Relaxed structures from a DFT study of these cases:
- atomic F on the Co/Si-terminated CoSi2(110) surface; 1.2 F atoms/nm²
- subsurface interstitial F under the Co/Si-terminated CoSi2(110) surface; 1.2 F atoms/nm²
- inward diffusion of F at the Co/Si-terminated CoSi2(110) surface; 1.2 F atoms/nm²
- outward diffusion of F at the Co/Si-terminated CoSi2(110) surface; 1.2 F atoms/nm²
- the transition state for diffusion of F into the Co/Si-terminated CoSi2(110) surface; 1.2 F atoms/nm²

They can include metastable forms, forms that only their symmetry keeps from distorting, and reference structures, such as a clean host or a free molecule. Many lattices were held, and may come from another functional. Learned potentials proposed many of the starting structures, and made any amorphous part.

A slab (24 Co, 1 F and 48 Si atoms), relaxed in rev-vdW-DF2 with the first 24 atoms held:
73
Lattice="9.2596 0 0 -3.0865 8.73 0 0 0 23" pbc="T T F"
Si 0.772 1.091 5.5
Co 3.086 1.091 5.5
Si 5.401 1.091 5.5
Co 0 3.274 5.5
Si 2.315 3.274 5.5
Si 6.945 3.274 5.5
Si -0.772 5.456 5.5
Si 3.858 5.456 5.5
Co 6.173 5.456 5.5
Si 0.772 7.639 5.5
Co 3.086 7.639 5.5
Si 5.402 7.639 5.5
Co 0 0 7.39
Si 2.315 0 7.39
Si 6.945 0 7.39
Si -0.772 2.183 7.39
Si 3.858 2.183 7.39
Co 6.173 2.183 7.39
Si 0.772 4.365 7.39
Co 3.087 4.365 7.39
Si 5.401 4.365 7.39
Si -2.315 6.548 7.39
Co 0 6.548 7.39
Si 2.315 6.548 7.39
Si 0.771 1.083 9.288
Co 3.087 1.092 9.288
Si 5.4 1.097 9.285
Co 0.008 3.269 9.278
Si 2.321 3.274 9.285
Si 6.95 3.279 9.282
Si -0.772 5.452 9.284
Si 3.861 5.463 9.282
Co 6.173 5.456 9.307
Si 0.764 7.636 9.288
Co 3.079 7.645 9.278
Si 5.398 7.637 9.284
Si 6.944 0.012 11.156
Si 3.871 2.201 11.164
Co 6.181 2.2 11.17
Si 8.488 2.166 11.156
Si 0.783 4.369 11.157
Co 3.1 4.379 11.17
Si 5.411 4.378 11.219
Co -0.019 6.538 11.181
Si 2.299 6.542 11.156
Si 6.929 6.526 11.219
Si -0.78 8.718 11.17
Co 6.171 8.709 11.181
Co 3.091 1.097 13.006
Co -0.011 3.274 12.998
Co 3.091 7.629 12.998
Si 0.771 1.092 13.093
Si 5.397 1.076 13.064
Si 2.302 3.264 13.064
Si 6.94 3.253 13.121
Si 3.84 5.445 13.121
Si -0.754 5.454 13.107
Si 0.772 7.639 13.093
Si 5.394 7.655 13.107
Co 6.163 5.442 13.173
Si -2.226 6.673 14.839
Co 6.16 2.086 14.916
Si -0.781 2.21 14.918
Co 2.999 4.32 14.916
Si 0.703 4.351 14.936
Si 2.344 6.549 14.918
Si 3.867 8.66 14.936
Co 0.017 0.035 14.968
Si 2.358 0.061 14.956
Si 3.846 2.165 14.966
Si 5.333 4.269 14.986
Co 0.027 6.576 14.968
F 5.715 4.811 16.508

A slab (24 Co, 1 F and 48 Si atoms), relaxed in rev-vdW-DF2 with the first 24 atoms held:
73
Lattice="9.2596 0 0 -3.0865 8.73 0 0 0 23" pbc="T T F"
Si 0.772 1.091 5.5
Co 3.086 1.091 5.5
Si 5.401 1.091 5.5
Co 0 3.274 5.5
Si 2.315 3.274 5.5
Si 6.945 3.274 5.5
Si -0.772 5.456 5.5
Si 3.858 5.456 5.5
Co 6.173 5.456 5.5
Si 0.772 7.639 5.5
Co 3.086 7.639 5.5
Si 5.402 7.639 5.5
Co 0 0 7.39
Si 2.315 0 7.39
Si 6.945 0 7.39
Si -0.772 2.183 7.39
Si 3.858 2.183 7.39
Co 6.173 2.183 7.39
Si 0.772 4.365 7.39
Co 3.087 4.365 7.39
Si 5.401 4.365 7.39
Si -2.315 6.548 7.39
Co 0 6.548 7.39
Si 2.315 6.548 7.39
Si 2.289 3.233 9.229
Si 0.737 7.665 9.25
Si 0.756 1.083 9.302
Co 3.082 1.071 9.273
Si 5.421 1.105 9.308
Co -0.017 3.267 9.292
Si 6.934 3.273 9.298
Si 3.884 5.405 9.283
Si -0.765 5.467 9.306
Co 6.184 5.477 9.284
Co 3.104 7.639 9.338
Si 5.418 7.663 9.307
Si 2.177 6.372 10.858
Co 3.095 4.181 11.124
Si 2.299 0.015 11.2
Co 9.24 0.029 11.221
Si 6.922 0.074 11.232
Si 3.885 2.089 11.154
Co 6.165 2.234 11.244
Si 8.469 2.213 11.222
Si 0.75 4.338 11.19
Si 5.437 4.405 11.159
Si -2.299 6.59 11.169
Co 0.03 6.574 11.213
F 3.096 6.33 12.463
Co 3.028 1.171 13.045
Co 6.171 5.591 13.049
Si 0.727 1.165 13.145
Co -0.039 3.356 13.075
Si 0.723 7.759 13.146
Si 5.338 1.342 13.244
Si 2.246 3.314 13.178
Si 6.92 3.394 13.172
Si 4.081 4.948 13.182
Si -0.764 5.555 13.154
Si 5.438 7.802 13.246
Co 3.092 8.033 13.379
Si 2.334 0.124 15.032
Si 3.751 2.174 15.039
Si 0.768 4.444 15.01
Co 0.001 6.649 15.005
Si -2.333 6.701 15.017
Co 0.02 0.209 15.073
Si 6.994 0.389 15.077
Si -0.788 2.435 15.093
Co 6.077 2.488 15.113
Co 3.143 4.436 15.07
Si 2.269 6.586 15.066
Si 5.524 4.729 15.216

A slab (24 Co, 1 F and 48 Si atoms), relaxed in rev-vdW-DF2 with the first 24 atoms held:
73
Lattice="9.2596 0 0 -3.0865 8.73 0 0 0 23" pbc="T T F"
Si 0.772 1.091 5.5
Co 3.086 1.091 5.5
Si 5.401 1.091 5.5
Co 0 3.274 5.5
Si 2.315 3.274 5.5
Si 6.945 3.274 5.5
Si -0.772 5.456 5.5
Si 3.858 5.456 5.5
Co 6.173 5.456 5.5
Si 0.772 7.639 5.5
Co 3.086 7.639 5.5
Si 5.402 7.639 5.5
Co 0 0 7.39
Si 2.315 0 7.39
Si 6.945 0 7.39
Si -0.772 2.183 7.39
Si 3.858 2.183 7.39
Co 6.173 2.183 7.39
Si 0.772 4.365 7.39
Co 3.087 4.365 7.39
Si 5.401 4.365 7.39
Si -2.315 6.548 7.39
Co 0 6.548 7.39
Si 2.315 6.548 7.39
Si 0.775 1.089 9.285
Co 3.088 1.093 9.282
Si 5.404 1.097 9.289
Co 0 3.274 9.284
Si 2.32 3.277 9.289
Si 6.94 3.271 9.289
Si -0.775 5.458 9.285
Si 3.856 5.45 9.289
Co 6.171 5.454 9.282
Si 0.769 7.641 9.285
Co 3.086 7.639 9.282
Si 5.404 7.637 9.285
Si 6.945 0.012 11.165
Co 9.252 0.007 11.174
Si 3.848 2.166 11.198
Co 6.162 2.192 11.189
Si 8.48 2.182 11.17
Si 0.78 4.366 11.17
Co 3.097 4.356 11.189
Si 5.412 4.381 11.198
Co 0.008 6.54 11.174
Si 2.314 6.536 11.165
Si -2.31 6.556 11.168
Si -0.777 8.721 11.168
Co 0 3.274 13.035
Co 3.086 7.639 13.018
Si 5.387 1.026 13.063
Si 0.756 1.075 13.102
Co 3.059 1.053 13.054
Si 2.261 3.238 13.065
Si 6.999 3.309 13.065
Si -0.757 5.472 13.102
Si 3.872 5.522 13.063
Co 6.2 5.494 13.055
Si 0.764 7.62 13.1
Si 5.408 7.657 13.1
F 4.63 3.274 13.951
Si 6.895 0.047 14.942
Co 9.203 0.033 14.942
Co 6.108 2.22 14.914
Si 8.41 2.19 14.929
Co 3.15 4.326 14.914
Si 0.849 4.356 14.929
Co 0.056 6.513 14.942
Si 2.364 6.5 14.942
Si -2.264 6.613 14.981
Si -0.823 8.664 14.98
Si 3.633 1.865 15.247
Si 5.626 4.68 15.245

A slab (24 Co, 1 F and 48 Si atoms), relaxed in rev-vdW-DF2 with the first 24 atoms held:
73
Lattice="9.2596 0 0 -3.0865 8.73 0 0 0 23" pbc="T T F"
Si 0.772 1.091 5.5
Co 3.086 1.091 5.5
Si 5.401 1.091 5.5
Co 0 3.274 5.5
Si 2.315 3.274 5.5
Si 6.945 3.274 5.5
Si -0.772 5.456 5.5
Si 3.858 5.456 5.5
Co 6.173 5.456 5.5
Si 0.772 7.639 5.5
Co 3.086 7.639 5.5
Si 5.402 7.639 5.5
Co 0 0 7.39
Si 2.315 0 7.39
Si 6.945 0 7.39
Si -0.772 2.183 7.39
Si 3.858 2.183 7.39
Co 6.173 2.183 7.39
Si 0.772 4.365 7.39
Co 3.087 4.365 7.39
Si 5.401 4.365 7.39
Si -2.315 6.548 7.39
Co 0 6.548 7.39
Si 2.315 6.548 7.39
Si 0.771 1.086 9.287
Co 3.084 1.089 9.279
Si 5.4 1.097 9.292
Co 0.004 3.271 9.277
Si 2.32 3.275 9.292
Si 6.944 3.271 9.294
Si -0.77 5.453 9.287
Si 3.856 5.455 9.294
Co 6.173 5.457 9.292
Si 0.767 7.637 9.287
Co 3.082 7.642 9.277
Si 5.398 7.639 9.287
Si 6.943 0.006 11.165
Si 3.847 2.168 11.178
Co 6.185 2.181 11.185
Si 8.491 2.17 11.159
Si 0.778 4.366 11.165
Co 3.081 4.376 11.185
Si 5.419 4.39 11.195
Co -0.009 6.542 11.181
Si 2.302 6.547 11.159
Si 6.941 6.543 11.188
Si -0.777 8.723 11.171
Co 6.171 8.72 11.181
Co 3.059 1.053 13.041
Co 0.004 3.267 13.011
Co 3.078 7.64 13.011
Si 0.764 1.076 13.115
Si 5.415 1.062 13.145
Si 7.011 3.233 13.119
Si 2.282 3.277 13.145
Si -0.739 5.457 13.109
Si 3.797 5.506 13.119
Co 6.211 5.511 13.127
Si 0.76 7.627 13.116
Si 5.39 7.67 13.109
F 4.645 3.297 13.419
Si 5.302 4.225 14.851
Si -2.237 6.658 14.885
Si 2.321 0.009 14.993
Co 9.234 0.024 14.994
Si -0.735 2.223 14.952
Si 0.685 4.317 14.961
Co 0.031 6.532 14.994
Si 2.34 6.595 14.953
Si 3.841 8.633 14.961
Si 3.745 2.023 15.131
Co 6.246 2.072 15.092
Co 2.957 4.397 15.092

A slab (24 Co, 1 F and 48 Si atoms), relaxed in rev-vdW-DF2 with the first 24 atoms held:
73
Lattice="9.2596 0 0 -3.0865 8.73 0 0 0 23" pbc="T T F"
Si 0.772 1.091 5.5
Co 3.086 1.091 5.5
Si 5.401 1.091 5.5
Co 0 3.274 5.5
Si 2.315 3.274 5.5
Si 6.945 3.274 5.5
Si -0.772 5.456 5.5
Si 3.858 5.456 5.5
Co 6.173 5.456 5.5
Si 0.772 7.639 5.5
Co 3.086 7.639 5.5
Si 5.402 7.639 5.5
Co 0 0 7.39
Si 2.315 0 7.39
Si 6.945 0 7.39
Si -0.772 2.183 7.39
Si 3.858 2.183 7.39
Co 6.173 2.183 7.39
Si 0.772 4.365 7.39
Co 3.087 4.365 7.39
Si 5.401 4.365 7.39
Si -2.315 6.548 7.39
Co 0 6.548 7.39
Si 2.315 6.548 7.39
Si -0.81 5.401 9.215
Si 0.81 7.694 9.215
Si 0.773 1.073 9.322
Co 3.096 1.125 9.279
Si 5.412 1.105 9.305
Co -0.01 3.24 9.279
Si 2.313 3.292 9.322
Si 6.935 3.26 9.305
Co 6.144 5.436 9.279
Si 3.839 5.451 9.321
Si 5.42 7.644 9.321
Co 3.116 7.659 9.279
Co 0 6.547 10.891
Si 2.317 0.035 11.166
Co 9.249 0.009 11.244
Si -0.757 2.194 11.236
Si 3.844 2.17 11.235
Co 6.173 2.182 11.209
Si 0.77 4.33 11.166
Co 3.098 4.356 11.244
Si 5.407 4.381 11.233
Si 6.913 6.536 11.162
Si 2.347 6.558 11.163
Si 3.852 8.713 11.234
F -0.001 6.548 12.826
Co 3.077 1.035 13.109
Si 5.422 1.124 13.138
Si 6.924 3.241 13.138
Co 0.01 3.329 13.11
Co 6.227 5.481 13.104
Co 3.032 7.613 13.105
Si 0.757 1.085 13.179
Si 2.33 3.28 13.179
Si 3.859 5.442 13.174
Si 5.401 7.652 13.174
Si -0.889 5.282 13.804
Si 0.888 7.813 13.804
Si 3.838 2.143 15.035
Si -0.752 2.22 15.035
Co 6.173 2.183 15.017
Si 5.434 4.397 15.029
Si 3.827 8.7 15.028
Co 9.224 0.021 15.053
Co 3.123 4.343 15.054
Si 2.266 0.118 15.205
Si 0.822 4.247 15.204
Si 2.434 6.536 15.191
Si 6.825 6.557 15.193
Co 0.001 6.547 15.502

A slab (24 Co, 1 F and 48 Si atoms), relaxed in rev-vdW-DF2 with the first 24 atoms held:
73
Lattice="9.2596 0 0 -3.0865 8.73 0 0 0 23" pbc="T T F"
Si 0.772 1.091 5.5
Co 3.086 1.091 5.5
Si 5.401 1.091 5.5
Co 0 3.274 5.5
Si 2.315 3.274 5.5
Si 6.945 3.274 5.5
Si -0.772 5.456 5.5
Si 3.858 5.456 5.5
Co 6.173 5.456 5.5
Si 0.772 7.639 5.5
Co 3.086 7.639 5.5
Si 5.402 7.639 5.5
Co 0 0 7.39
Si 2.315 0 7.39
Si 6.945 0 7.39
Si -0.772 2.183 7.39
Si 3.858 2.183 7.39
Co 6.173 2.183 7.39
Si 0.772 4.365 7.39
Co 3.087 4.365 7.39
Si 5.401 4.365 7.39
Si -2.315 6.548 7.39
Co 0 6.548 7.39
Si 2.315 6.548 7.39
Si 0.766 1.071 9.248
Si 5.353 1.063 9.239
Co 3.038 1.095 9.256
Co -0.023 3.299 9.321
Si 2.309 3.319 9.303
Si 6.922 3.268 9.275
Si -0.766 5.494 9.309
Si 3.869 5.457 9.308
Co 6.182 5.472 9.295
Co 3.089 7.623 9.271
Si 0.769 7.654 9.289
Si 5.419 7.658 9.319
Co 5.935 2.108 11.087
Si 3.751 2.221 11.14
Co 0.009 0.043 11.236
Si 2.331 0.046 11.211
Si -0.28 2.217 11.217
Co 3.087 4.428 11.225
Si 5.391 4.405 11.212
Si 0.808 4.462 11.209
Si -2.293 6.575 11.188
Co 0.029 6.611 11.201
Si 2.365 6.617 11.224
Si 3.856 8.714 11.15
F 7.465 2.613 12.156
Co 3.137 1.153 13.073
Si 3.943 5.493 13.145
Co 6.253 5.488 13.065
Si 0.814 7.707 13.136
Co 3.163 7.7 13.134
Si 0.844 1.141 13.202
Si 5.4 1.14 13.241
Co 0.257 3.423 13.191
Si 2.49 3.355 13.206
Si -0.663 5.584 13.159
Si 5.497 7.687 13.173
Si 7.174 3.6 13.759
Si 7.063 0.13 14.938
Si 2.339 6.581 14.937
Co 0.095 0.067 15.048
Si 2.437 0.117 15.036
Si -2.29 6.581 15.043
Co 0.054 6.638 15.03
Si 3.903 2.206 15.06
Co 6.221 2.235 15.113
Co 3.175 4.449 15.069
Si -0.533 2.288 15.159
Si 0.864 4.451 15.16
Si 5.436 4.6 15.191

A slab (24 Co, 1 F and 48 Si atoms), relaxed in rev-vdW-DF2 with the first 24 atoms held:
73
Lattice="9.2596 0 0 -3.0865 8.73 0 0 0 23" pbc="T T F"
Si 0.772 1.091 5.5
Co 3.086 1.091 5.5
Si 5.401 1.091 5.5
Co 0 3.274 5.5
Si 2.315 3.274 5.5
Si 6.945 3.274 5.5
Si -0.772 5.456 5.5
Si 3.858 5.456 5.5
Co 6.173 5.456 5.5
Si 0.772 7.639 5.5
Co 3.086 7.639 5.5
Si 5.402 7.639 5.5
Co 0 0 7.39
Si 2.315 0 7.39
Si 6.945 0 7.39
Si -0.772 2.183 7.39
Si 3.858 2.183 7.39
Co 6.173 2.183 7.39
Si 0.772 4.365 7.39
Co 3.087 4.365 7.39
Si 5.401 4.365 7.39
Si -2.315 6.548 7.39
Co 0 6.548 7.39
Si 2.315 6.548 7.39
Si 0.786 1.033 9.276
Co 3.067 1.108 9.28
Si 5.348 1.115 9.277
Co -0.024 3.257 9.301
Si 2.301 3.308 9.295
Si 6.905 3.317 9.277
Si -0.772 5.457 9.294
Si 3.821 5.458 9.295
Co 6.15 5.469 9.281
Si 0.77 7.639 9.294
Si 5.461 7.645 9.276
Co 3.094 7.668 9.301
Si 2.433 0.022 11.202
F 7.422 1.299 11.199
Si -0.238 2.168 11.207
Si 3.698 2.244 11.217
Co 5.868 2.398 11.227
Si 0.735 4.425 11.202
Co 2.996 4.429 11.224
Si 5.291 4.496 11.219
Si 6.962 6.428 11.204
Co -0.02 6.561 11.221
Si 2.245 6.563 11.203
Si 4.049 8.232 11.207
Co -2.876 8.581 11.253
Co 3.061 1.106 13.114
Co -0.028 3.264 13.075
Co 6.15 5.476 13.121
Co 3.087 7.668 13.075
Si 0.772 1.046 13.225
Si 5.357 1.126 13.207
Si 2.297 3.312 13.178
Si 6.897 3.303 13.205
Si -0.774 5.469 13.173
Si 3.814 5.461 13.178
Si 0.758 7.638 13.173
Si 5.444 7.656 13.224
Si 2.33 0.018 15.042
Si -0.766 2.226 15.015
Si 3.834 2.173 15.03
Si 0.739 4.337 15.015
Co 3.077 4.37 15.044
Si 5.396 4.383 15.022
Co 0.002 6.548 15.028
Si 6.94 6.538 15.034
Si 2.332 6.587 15.017
Si 3.82 8.709 15.016
Co 9.236 0.018 15.087
Co 6.168 2.185 15.07

A slab (24 Co, 1 F and 48 Si atoms), relaxed in rev-vdW-DF2 with the first 24 atoms held:
73
Lattice="9.2596 0 0 -3.0865 8.73 0 0 0 23" pbc="T T F"
Si 0.772 1.091 5.5
Co 3.086 1.091 5.5
Si 5.401 1.091 5.5
Co 0 3.274 5.5
Si 2.315 3.274 5.5
Si 6.945 3.274 5.5
Si -0.772 5.456 5.5
Si 3.858 5.456 5.5
Co 6.173 5.456 5.5
Si 0.772 7.639 5.5
Co 3.086 7.639 5.5
Si 5.402 7.639 5.5
Co 0 0 7.39
Si 2.315 0 7.39
Si 6.945 0 7.39
Si -0.772 2.183 7.39
Si 3.858 2.183 7.39
Co 6.173 2.183 7.39
Si 0.772 4.365 7.39
Co 3.087 4.365 7.39
Si 5.401 4.365 7.39
Si -2.315 6.548 7.39
Co 0 6.548 7.39
Si 2.315 6.548 7.39
Si 0.783 1.073 9.27
Co 3.108 1.076 9.309
Si 5.427 1.113 9.316
Co 0.003 3.272 9.287
Si 2.337 3.27 9.27
Si 6.934 3.274 9.281
Si -0.774 5.468 9.282
Si 3.848 5.461 9.283
Co 6.17 5.459 9.282
Si 0.761 7.609 9.315
Co 3.076 7.646 9.292
Si 5.396 7.647 9.285
Si -0.75 2.147 11.11
Si 0.816 4.359 11.109
Co 9.255 0.009 11.18
Si 3.894 2.168 11.189
Co 3.078 4.368 11.18
Si 5.39 4.399 11.164
Si 6.912 6.55 11.163
Si 2.316 6.571 11.185
Si -0.746 8.702 11.19
Si 3.838 8.725 11.184
Co 6.24 2.216 11.256
Co -0.006 6.475 11.257
Si 0.769 1.05 13.029
Si 2.362 3.295 13.032
Co 6.088 5.521 13.04
Co 3.055 1.115 13.081
Si 3.808 5.468 13.123
Co 3.058 7.662 13.076
Si 5.375 7.686 13.122
Si 5.386 1.094 13.152
Si 6.658 3.321 13.165
Si -0.908 5.707 13.166
Si 0.766 7.655 13.15
F -0.795 3.837 13.306
Co 0.04 0.052 14.94
Co 1.44 2.259 14.889
Co 3.059 4.313 14.945
Si 3.887 2.17 15.008
Co 6.197 2.227 15.029
Si 5.397 4.481 15.05
Co -0.028 6.512 15.027
Si 2.327 6.569 14.989
Si -0.751 8.708 15.01
Si 3.845 8.717 14.99
Si 6.842 6.523 15.05
Si 8.424 2.073 15.354
Si 0.859 4.464 15.351

A slab (24 Co, 1 F and 48 Si atoms), relaxed in rev-vdW-DF2 with the first 24 atoms held:
73
Lattice="9.2596 0 0 -3.0865 8.73 0 0 0 23" pbc="T T F"
Si 0.772 1.091 5.5
Co 3.086 1.091 5.5
Si 5.401 1.091 5.5
Co 0 3.274 5.5
Si 2.315 3.274 5.5
Si 6.945 3.274 5.5
Si -0.772 5.456 5.5
Si 3.858 5.456 5.5
Co 6.173 5.456 5.5
Si 0.772 7.639 5.5
Co 3.086 7.639 5.5
Si 5.402 7.639 5.5
Co 0 0 7.39
Si 2.315 0 7.39
Si 6.945 0 7.39
Si -0.772 2.183 7.39
Si 3.858 2.183 7.39
Co 6.173 2.183 7.39
Si 0.772 4.365 7.39
Co 3.087 4.365 7.39
Si 5.401 4.365 7.39
Si -2.315 6.548 7.39
Co 0 6.548 7.39
Si 2.315 6.548 7.39
Si 5.374 1.05 9.227
Si 0.793 1.059 9.271
Co 3.066 1.052 9.257
Si 2.318 3.266 9.264
Si 6.905 3.282 9.28
Si -0.743 5.481 9.325
Si 3.885 5.471 9.254
Co 6.209 5.478 9.291
Si 0.761 7.594 9.33
Co 3.088 7.625 9.287
Si 5.414 7.658 9.324
Co 0.002 3.288 9.353
Si 8.369 2.008 10.904
Co 6.056 2.113 11.126
Si 3.81 2.181 11.086
Co 3.144 4.382 11.125
Si 5.425 4.379 11.145
Si 0.87 4.383 11.224
Si 2.324 6.544 11.195
Si 6.934 6.555 11.216
Si -0.76 8.711 11.182
Si 3.83 8.682 11.211
Co 0.008 0.041 11.265
Co -0.005 6.509 11.305
F 8.148 3.023 12.484
Co 3.193 1.088 12.974
Si 2.526 3.232 12.997
Si 3.865 5.473 13.086
Co 6.173 5.463 13.082
Co 3.075 7.612 13.083
Si 5.457 1.044 13.152
Si 0.89 1.112 13.16
Si 6.455 3.299 13.166
Si 0.742 7.648 13.239
Si 5.407 7.671 13.165
Si -0.771 5.628 13.353
Co 0.434 3.548 13.579
Co 2.898 4.406 14.857
Co 6.223 2.195 15.004
Si 3.881 2.254 14.992
Co -2.943 8.704 15.03
Si 3.894 8.695 15.032
Si 2.43 0.351 15.055
Si -0.733 2.076 15.057
Si 5.259 4.441 15.146
Si 6.756 6.424 15.103
Si 2.275 6.719 15.074
Co -0.232 6.873 15.232
Si 0.667 4.837 15.359

A slab (24 Co, 1 F and 48 Si atoms), relaxed in rev-vdW-DF2 with the first 24 atoms held:
73
Lattice="9.2596 0 0 -3.0865 8.73 0 0 0 23" pbc="T T F"
Si 0.772 1.091 5.5
Co 3.086 1.091 5.5
Si 5.401 1.091 5.5
Co 0 3.274 5.5
Si 2.315 3.274 5.5
Si 6.945 3.274 5.5
Si -0.772 5.456 5.5
Si 3.858 5.456 5.5
Co 6.173 5.456 5.5
Si 0.772 7.639 5.5
Co 3.086 7.639 5.5
Si 5.402 7.639 5.5
Co 0 0 7.39
Si 2.315 0 7.39
Si 6.945 0 7.39
Si -0.772 2.183 7.39
Si 3.858 2.183 7.39
Co 6.173 2.183 7.39
Si 0.772 4.365 7.39
Co 3.087 4.365 7.39
Si 5.401 4.365 7.39
Si -2.315 6.548 7.39
Co 0 6.548 7.39
Si 2.315 6.548 7.39
Si 3.894 5.42 9.234
Si 0.744 7.659 9.246
Si 0.772 1.101 9.296
Co 3.09 1.114 9.322
Si 5.398 1.12 9.31
Si 6.918 3.229 9.34
Co -0.02 3.28 9.275
Si 2.304 3.281 9.304
Co 6.165 5.427 9.291
Si -0.794 5.457 9.266
Si 5.412 7.644 9.261
Co 3.091 7.659 9.328
Si 2.333 6.4 10.922
Si 0.735 4.372 11.146
Si -2.321 6.622 11.107
Co -0.096 6.551 11.101
Si 6.963 0.003 11.194
Co 9.218 0.05 11.173
Si 8.462 2.224 11.175
Si 5.389 4.29 11.161
Co 3.073 4.384 11.203
Si 2.273 0.07 11.255
Co 6.137 2.087 11.331
Si 3.821 2.166 11.265
F 1.462 7.281 12.266
Co 6.179 5.501 12.896
Co 0.005 3.324 13.02
Si 3.898 5.56 13.023
Si 5.361 7.644 13.012
Si 0.73 1.154 13.092
Si 2.294 3.359 13.13
Si 6.948 3.358 13.158
Si -0.8 5.524 13.153
Co 3.116 1.132 13.27
Si 5.566 1.147 13.386
Si 1.065 7.963 13.95
Co 3.354 7.671 14.223
Co 9.027 0.047 14.857
Si 3.904 2.513 14.909
Co 3.082 4.645 14.882
Si 5.386 4.639 14.937
Si 6.781 6.601 14.915
Si -0.748 2.4 15.038
Si 0.687 4.406 14.986
Si -1.085 8.722 14.952
Co 6.142 2.524 15.139
Co -0.2 6.596 15.107
Si 6.959 0.541 15.622
Si 1.999 6.462 15.612

A slab (24 Co, 1 F and 48 Si atoms), relaxed in rev-vdW-DF2 with the first 24 atoms held:
73
Lattice="9.2596 0 0 -3.0865 8.73 0 0 0 23" pbc="T T F"
Si 0.772 1.091 5.5
Co 3.086 1.091 5.5
Si 5.401 1.091 5.5
Co 0 3.274 5.5
Si 2.315 3.274 5.5
Si 6.945 3.274 5.5
Si -0.772 5.456 5.5
Si 3.858 5.456 5.5
Co 6.173 5.456 5.5
Si 0.772 7.639 5.5
Co 3.086 7.639 5.5
Si 5.402 7.639 5.5
Co 0 0 7.39
Si 2.315 0 7.39
Si 6.945 0 7.39
Si -0.772 2.183 7.39
Si 3.858 2.183 7.39
Co 6.173 2.183 7.39
Si 0.772 4.365 7.39
Co 3.087 4.365 7.39
Si 5.401 4.365 7.39
Si -2.315 6.548 7.39
Co 0 6.548 7.39
Si 2.315 6.548 7.39
Si 0.774 1.099 9.282
Co 3.086 1.091 9.304
Si 5.401 1.089 9.285
Co -0.008 3.281 9.278
Si 2.311 3.273 9.285
Si 6.936 3.271 9.288
Si 3.858 5.449 9.287
Si -0.773 5.463 9.285
Co 6.173 5.457 9.287
Si 0.776 7.644 9.282
Co 3.093 7.635 9.279
Si 5.406 7.64 9.284
Co 0.011 0.016 11.17
Si 2.322 0.015 11.215
Si 6.953 0.004 11.159
Si 3.841 2.163 11.217
Co 6.154 2.175 11.181
Si 8.471 2.179 11.157
Co 3.083 4.348 11.18
Si 0.769 4.378 11.158
Si 5.391 4.354 11.17
Si 2.315 6.535 11.159
Si -2.303 6.567 11.162
Co 0.008 6.567 11.171
Co 0.004 3.264 13.003
Co 6.176 5.465 13.005
Co 3.073 7.642 13.009
Si 0.752 1.081 13.12
Si 5.415 1.095 13.107
Si 2.306 3.292 13.106
Si 6.943 3.276 13.093
Si -0.778 5.442 13.062
Si 3.857 5.457 13.091
Si 0.764 7.62 13.12
Si 5.388 7.63 13.063
Co 3.075 1.079 13.166
Si 3.946 2.308 14.838
Si -0.746 2.183 14.919
Si 0.783 4.3 14.937
Co -0.02 6.452 14.919
Si 2.299 6.565 14.913
Si 3.797 8.728 14.93
Co 6.089 8.685 14.918
Co 6.198 2.215 14.971
Co 3.105 4.398 14.968
Si 5.445 4.43 14.952
Si 6.928 6.529 14.965
Si -0.835 8.64 14.981
F 2.657 0.476 16.49

A slab (24 Co, 1 F and 48 Si atoms), relaxed in rev-vdW-DF2 with the first 24 atoms held:
73
Lattice="9.2596 0 0 -3.0865 8.73 0 0 0 23" pbc="T T F"
Si 0.772 1.091 5.5
Co 3.086 1.091 5.5
Si 5.401 1.091 5.5
Co 0 3.274 5.5
Si 2.315 3.274 5.5
Si 6.945 3.274 5.5
Si -0.772 5.456 5.5
Si 3.858 5.456 5.5
Co 6.173 5.456 5.5
Si 0.772 7.639 5.5
Co 3.086 7.639 5.5
Si 5.402 7.639 5.5
Co 0 0 7.39
Si 2.315 0 7.39
Si 6.945 0 7.39
Si -0.772 2.183 7.39
Si 3.858 2.183 7.39
Co 6.173 2.183 7.39
Si 0.772 4.365 7.39
Co 3.087 4.365 7.39
Si 5.401 4.365 7.39
Si -2.315 6.548 7.39
Co 0 6.548 7.39
Si 2.315 6.548 7.39
Co 0.012 3.264 9.235
Si 0.784 1.078 9.291
Co 3.099 1.081 9.325
Si 5.417 1.107 9.305
Si 2.33 3.264 9.289
Si 6.934 3.275 9.274
Si 3.848 5.442 9.305
Si -0.778 5.464 9.273
Co 6.167 5.46 9.29
Si 0.761 7.617 9.306
Co 3.083 7.64 9.286
Si 5.41 7.653 9.305
Si -0.771 2.213 11.089
Si 0.744 4.353 11.088
Co 0.02 0.029 11.218
Si 3.918 2.173 11.205
Co 6.212 2.2 11.212
Co 3.066 4.335 11.216
Si 5.384 4.378 11.188
Co -0.007 6.501 11.212
Si 2.328 6.54 11.17
Si 6.924 6.56 11.189
Si -0.744 8.674 11.206
Si 3.869 8.716 11.171
Co -0.3 3.487 12.954
Co 3.14 7.598 13.034
Co 3.354 0.902 13.129
Si 0.164 1.169 13.127
F 1.789 2.008 13.111
Si 2.041 3.818 13.126
Si 3.907 5.46 13.131
Co 6.17 5.458 13.057
Si 0.849 7.511 13.149
Si 5.413 7.592 13.134
Si 5.548 1.058 13.151
Si 6.756 3.27 13.227
Si -0.833 5.636 13.228
Si 3.965 2.319 14.86
Si -0.87 8.589 14.862
Co 9.209 0.049 14.978
Co 3.03 4.394 14.974
Si 2.327 6.625 15.02
Si 3.785 8.684 15.019
Co 6.177 2.17 15.097
Si -0.77 2.343 15.065
Si 0.629 4.318 15.066
Si 5.398 4.457 15.086
Si 6.854 6.522 15.085
Co 0.006 6.553 15.096
